Calculated properties

[scalar-relativistic MP2] free pair of neutral hydrogen and iron atoms, lowest state found, head-on (180° c.m. scattering), c.m. energies (remark: not checked against measurements): r_min(E = 3000 eV) = 0.0750 Å
[RPBE//rev-vdW-DF2] reaction Cu(dmap)2* → Cu(CH3N(CH3)CH2CH(CH2)O)(dmap)* + H* on Al-terminated θ-CuAl2(001) precovered with 21.9 Cu per nm², 1.83 nm² cell, dmap: 1-dimethylamino-2-propoxide (remark: the layer has a lower arrangement that the search missed; the barrier may be far too high, as the path may not begin at the reactant's lowest pose; the surface itself rearranges; the layer rearranges into a lower form than its reference; the layer is metastable): saddle-point energy with respect to the gaseous reactant = 0.08 eV
[r²SCAN] Ru [P63/mmc], free-standing 0.27 nm thick (11-20) film, 2 atomic layers, 300 K, current along [0001], by projection on atomic spheres (remark: magnetic here, unlike the bulk, perhaps spuriously; functionals differ widely on its moments): fraction of the ballistic conductance carried by layer 1 from the top = 45.0 %, fraction of the ballistic conductance carried by layer 2 from the top = 55.0 %
[r2SCAN+rVV10] lone antimony (Sb) atom on free-standing monolayer hexagonal BN with a single B vacancy whose 3 surrounding atoms are O-substituted, at the top of the penetration barrier: out-of-plane distance from the centre plane of the sheet = 0.04 Å, Bader charge of Sb = 0.90 e, m_Hirshfeld(Sb) = 0.64 μ_B, total spin magnetic moment = 1 μ_B, closest Sb–O distance = 2.08 Å, closest Sb–B distance = 2.14 Å
[RPBE on r2SCAN+rVV10 geometries] a shorted capacitor of wurtzite Al0.67Sc0.33N (0001) between Ir(111) electrodes, 8 cation planes thick, ordered alloy with zigzag chains of the rarer cation, fcc Ir strained to fit the film, abrupt single-domain model (remark: the same calculation in HSE06 missed its lab check): EC − EF at the interface that the polarisation points away from = 1.37 eV, electron SBH at the interface on the head side of the polarization vector = 1.79 eV, hole Schottky barrier height with polarization pointing away from the interface = 1.61 eV, φBp at the interface where P points from the film into the electrode = 1.18 eV
[HSE] MoSi2-type Au2Al [I4/mmm], r2SCAN structure (remark: the lattice has imaginary phonons at 295 K in one or more functionals): (ρ₀λ)_a, constant mean free path = 9.83 ×10⁻¹⁶ Ω m², ρλ along the c axis at constant λ = 14.9 ×10⁻¹⁶ Ω m², ρλ product (constant mean free path, from the direction-averaged conductivity) = 11.1 ×10⁻¹⁶ Ω m²
[rev-vdW-DF2] gaseous Ru(C18H24) (C18H24 has SMILES CC(C)C(c1ccc[cH-]1)C([c-]1cccc1)C(C)C), from the crystal with space group P21, 2 formula units per primitive cell: permanent dipole moment = 1.36 D, average Ru–C bond length = 2.174 Å
[LAK ΔSCF on r2SCAN geometries] a-HfO2 between two TiN(001) contacts (5.2 extra O/nm²), O atom (bonded to 4 Hf at 2.19 to 2.32 Å; 3.4 Å from the defect's centre; 4.9 Å into the amorphous HfO2 from the electrode's outer plane) at N on O's site (2.1 Å into the amorphous HfO2 from the electrode's outer plane) in a stack (remark: atoms' shifts narrowly missed their lab check; one small model of the interface; the stack has a lower, rebuilt form; the shift's zero is unsure by a few tenths of an eV): O 1s core-level shift relative to the mean binding energy 3 to 5.5 Å from the metal in defect-free amorphous HfO2 = 0.03 eV